DFT results

## KNa2H2F in Amm2
HSE06 hybrid DFT results
harmonic average of the effective mass of holes over crystal directions: 1.623 mₑ

## BaTa2O6 in C2/m
mTASK results
remark: doubtful
harmonic average of the effective mass of holes over crystal directions: 1.275 mₑ

## BaTi2O5 in Pmmn
BEEF-vdW results
harmonic average of the effective mass of holes over crystal directions: 2.165 mₑ

## MgLuCuP2 in P3m1
r2SCAN meta-GGA results
remark: doubtful: the gap is so narrow that the bands may be inverted
harmonic average of the effective mass of holes over crystal directions: 0.242 mₑ

## Mg3Cd2ZnS6 in P3m1
r²SCAN+D3(BJ)-ATM results
harmonic average of the effective mass of holes over crystal directions: 0.654 mₑ

## Zn2SbBr in I-42d
PBEsol+U results
remark: doubtful
harmonic average of the effective mass of holes over crystal directions: 2.612 mₑ

## MgZn4Se5 in I-4m2
SCAN results
harmonic average of the effective mass of holes over crystal directions: 0.336 mₑ

## SrCdSSe in R3m
r²SCAN+D3(BJ)-ATM results
harmonic average of the effective mass of holes over crystal directions: 0.565 mₑ

## BaGa2S2Se2 in Cccm
r2SCAN meta-GGA results
harmonic average of the effective mass of holes over crystal directions: 0.691 mₑ

## CuZn2AlS4 in I-4
r2SCAN meta-GGA results
harmonic average of the effective mass of holes over crystal directions: 0.694 mₑ

## InGa4As4Sb in Imm2
r2SCAN meta-GGA results
harmonic average of the effective mass of holes over crystal directions: 0.066 mₑ

## Lu2PdZnO6 in R-3
r2SCAN meta-GGA results
harmonic average of the effective mass of holes over crystal directions: 1.647 mₑ
highest Γ-point phonon frequency of the simulation cell: 633.9 cm-1

## CsClF6 in R-3
r2SCAN meta-GGA results
remark: doubtful
harmonic average of the effective mass of holes over crystal directions: 4.452 mₑ

## Bi2OSe2 in C2/m
r²SCAN+D3(BJ) results
remark: doubtful
harmonic average of the effective mass of holes over crystal directions: 1.291 mₑ

## AgLaTe2 in R-3m
optB88-vdW results
harmonic average of the effective mass of holes over crystal directions: 0.539 mₑ
Hill-averaged shear modulus GH: 13.42 GPa
Hill-averaged Young's modulus: 36.95 GPa
C11: 76.47 GPa
C12: 40.81 GPa

## Ge5S2Se3 in R-3m
HISS results
remark: doubtful
harmonic average of the effective mass of holes over crystal directions: 0.044 mₑ

## Hf2SnS3Se3 in P3m1
r²SCAN+D3(BJ) results
harmonic average of the effective mass of holes over crystal directions: 0.286 mₑ

## InSnI3 in C2/m
DFT (PBEsol) results
harmonic average of the effective mass of holes over crystal directions: 0.383 mₑ
Hill-averaged shear modulus GH: 6.93 GPa
Hill-averaged Young's modulus: 17.54 GPa
Hill-averaged Poisson ratio: 0.267
polycrystalline longitudinal sound velocity: 2.038 km/s
polycrystalline shear wave velocity: 1.150 km/s

## Zr2TiPt3GeSi2 in Imm2
DFT (PBEsol) results
harmonic average of the effective mass of holes over crystal directions: 0.545 mₑ
Hill-averaged shear modulus GH: 67.97 GPa
Hill-averaged Young's modulus: 179.6 GPa
highest Γ-point phonon frequency of the simulation cell: 335.1 cm-1
ΔE_mix vs. Imm2 Ti3Pt3GeSi2 and Imm2 Zr3Pt3GeSi2: 8.385 meV atom⁻¹
Hill-averaged Poisson ratio: 0.321

## Y2AsPSe8 in C2
r²SCAN+D3(BJ) results
harmonic average of the effective mass of holes over crystal directions: 1.443 mₑ
Hill-averaged shear modulus GH: 13.93 GPa
Hill-averaged Young's modulus: 37.09 GPa
Hill-averaged Poisson ratio: 0.331
polycrystalline longitudinal sound velocity: 3.394 km/s

## LiYNiSi in F-43m
TASK results
harmonic average of the effective mass of holes over crystal directions: 0.329 mₑ

## Sr2C3 in Pnnm
GLLB-SC results
remark: doubtful
harmonic average of the effective mass of holes over crystal directions: 1.900 mₑ

## BaZn2O3 in Immm
DFT (PBEsol) results
harmonic average of the effective mass of holes over crystal directions: 0.902 mₑ
Hill-averaged shear modulus GH: 54.30 GPa
Hill-averaged Young's modulus: 142.5 GPa
Hill-averaged Poisson ratio: 0.312
polycrystalline longitudinal sound velocity: 5.449 km/s

## IrAlS in Pmn21
r2SCAN meta-GGA results
harmonic average of the effective mass of holes over crystal directions: 0.482 mₑ

## AlIn2AuO6 in P-1
r2SCAN meta-GGA results
remark: doubtful
harmonic average of the effective mass of holes over crystal directions: 1.976 mₑ

## NaGeAs in R3m
DFT (PBEsol) results
remark: doubtful: the gap is so narrow that the bands may be inverted
harmonic average of the effective mass of holes over crystal directions: 0.361 mₑ

## TiSi3C4 in P-4m2
DFT (PBEsol) results
harmonic average of the effective mass of holes over crystal directions: 0.655 mₑ
Hill-averaged shear modulus GH: 94.48 GPa
Hill-averaged Young's modulus: 245.7 GPa
C11: 430.3 GPa
C12: 43.21 GPa

## BaInSiH in P3m1
mTASK results
harmonic average of the effective mass of holes over crystal directions: 0.138 mₑ

## Cs2RbTlCl4 in I4/mmm
TASK results
harmonic average of the effective mass of holes over crystal directions: 1.064 mₑ

## Cs2Na2HgSb2 in R-3m
BLYP+D3(BJ) results
remark: doubtful
harmonic average of the effective mass of holes over crystal directions: 0.853 mₑ

## Cs2GeF2Cl4 in I4/mmm
r²SCAN+D3(BJ)-ATM results
remark: doubtful
harmonic average of the effective mass of holes over crystal directions: 1.639 mₑ

## AgScS2 in I-42d
TASK results
remark: doubtful
harmonic average of the effective mass of holes over crystal directions: 1.572 mₑ